When Co4In2Pd2Sc3Sn [Immm] is calculated with r2SCAN, the density ρ is 8.00 g/cm³, the decomposition energy (negative if stable) is 49 meV per atom, the atomization energy per atom is 4.42 eV/atom and the N(EF) is 0.36 per eV per atom.

When Mn2Au2O5 [P21/m] is calculated with r2SCAN+U, the density ρ is 8.73 g/cm³ and the decomposition energy (negative if stable) is 30 meV per atom.

When PdSi6 [C2/m] is calculated with r2SCAN, the density ρ is 3.47 g/cm³, the decomposition energy (negative if stable) is 56 meV per atom, the atomization energy per atom is 4.68 eV/atom and the N(EF) is 0.12 per eV per atom.

When Hf2GeO5 [Pnma] (no spin) is calculated with r2SCAN+rVV10, the density ρ is 8.40 g/cm³ and the atomization energy per atom is 7.08 eV/atom.

We ran r2SCAN+rVV10 on BiRh3S6 [P212121] and found that its density ρ is 6.46 g/cm³, its decomposition energy (negative if stable) is 41 meV per atom and its atomization energy per atom is 4.41 eV/atom.

When Cu2FPSe4 [C2] is calculated with r2SCAN+rVV10, the density ρ is 4.34 g/cm³, the decomposition energy (negative if stable) is 150 meV per atom and the atomization energy per atom is 3.35 eV/atom.

When Th3Pt4Sb4 [P-43m] is calculated with r2SCAN, the density ρ is 10.62 g/cm³, the decomposition energy (negative if stable) is 207 meV per atom and the atomization energy per atom is 5.59 eV/atom.

We ran r2SCAN on C3Zr4 [P4122] and found that its density ρ is 6.32 g/cm³, its decomposition energy (negative if stable) is 2 meV per atom, its atomization energy per atom is 7.45 eV/atom and its N(EF) is 0.37 per eV per atom.

We ran r2SCAN on CoPd7Se8 [P-4] and found that its density ρ is 7.54 g/cm³, its decomposition energy (negative if stable) is 37 meV per atom, its atomization energy per atom is 3.69 eV/atom and its N(EF) is 0.06 per eV per atom.

When Ag3Sb3Sc2 [Imm2] is calculated with r2SCAN+rVV10, the density ρ is 7.07 g/cm³, the decomposition energy (negative if stable) is 108 meV per atom, the atomization energy per atom is 3.75 eV/atom and the N(EF) is 0.08 per eV per atom.

When Ac5Ge8 [Fdd2] is calculated with HSE06, the density ρ is 7.82 g/cm³ and the decomposition energy (negative if stable) is -20 meV per atom.

When Fe3Mn4Sb3 [P-3m1] is calculated with r2SCAN+rVV10, the density ρ is 7.18 g/cm³, the decomposition energy (negative if stable) is 111 meV per atom, the atomization energy per atom is 3.74 eV/atom and the N(EF) is 0.60 per eV per atom.

We ran r2SCAN on Zr3O2 [Cm] and found that its density ρ is 6.82 g/cm³, its decomposition energy (negative if stable) is 23 meV per atom, its atomization energy per atom is 6.88 eV/atom and its N(EF) is 0.21 per eV per atom.

When FeSn2Zr [Pmmn] is calculated with r2SCAN, the density ρ is 7.89 g/cm³, the decomposition energy (negative if stable) is 30 meV per atom, the atomization energy per atom is 4.52 eV/atom and the N(EF) is 0.39 per eV per atom.

When Ta2N [P-31m] (no spin) is calculated with r2SCAN, the density ρ is 15.67 g/cm³, the atomization energy per atom is 7.94 eV/atom and the N(EF) is 0.293 per eV per atom. In experiments on Ta2N (P63/mmc), the cohesive energy is 7.98 eV per atom (atomization enthalpy at 298 K, thermochemical cycle). In experiments on Ta2N (phase not stated), the density is 15.42 g/cm³ (300 K).

When GeSe2 (germanium(IV) selenide) [Pmc21] (spin-paired calculation) is calculated with r2SCAN+rVV10, the density ρ is 4.81 g/cm³ and the atomization energy per atom is 3.42 eV/atom. Experiment gives GeSe2 (amorphous) a density of 4.22 g/cm³. Experiment gives GeSe2 (phase not stated) a cohesive energy of 3.14 eV per atom (heats of formation).

When AlDy2FrO5 [P2] is calculated with r2SCAN, the density ρ is 7.63 g/cm³ and the decomposition energy (negative if stable) is 79 meV per atom.

When FeTi5O12 [F222] is calculated with r2SCAN+U, the density ρ is 3.94 g/cm³ and the decomposition energy (negative if stable) is 61 meV per atom.

When FO4Sr2V [P-1] is calculated with r2SCAN+rVV10, the density ρ is 4.25 g/cm³, the decomposition energy (negative if stable) is 39 meV per atom and the atomization energy per atom is 5.99 eV/atom.

When As4Ba2MoV3 [P4/nmm] is calculated with r2SCAN, the density ρ is 6.18 g/cm³, the decomposition energy (negative if stable) is 27 meV per atom, the atomization energy per atom is 4.34 eV/atom and the N(EF) is 0.43 per eV per atom.

When Rb3Hg2 [Immm] is calculated with r2SCAN, the density ρ is 4.48 g/cm³, the decomposition energy (negative if stable) is 21 meV per atom, the atomization energy per atom is 0.81 eV/atom and the N(EF) is 0.68 per eV per atom.

We ran r2SCAN on CsCl-type CuSc and found that its density ρ is 5.32 g/cm³, its decomposition energy (negative if stable) is -36 meV per atom, its atomization energy per atom is 4.23 eV/atom and its N(EF) is 0.62 per eV per atom.

We ran r2SCAN on Al3Ir2La [Cmcm] and found that its density ρ is 9.06 g/cm³, its decomposition energy (negative if stable) is 11 meV per atom, its atomization energy per atom is 5.75 eV/atom and its N(EF) is 0.41 per eV per atom.

We ran r2SCAN+rVV10 on AgTiO(PO4) [C2/c] (no spin) and found that its density ρ is 4.81 g/cm³ and its atomization energy per atom is 5.63 eV/atom.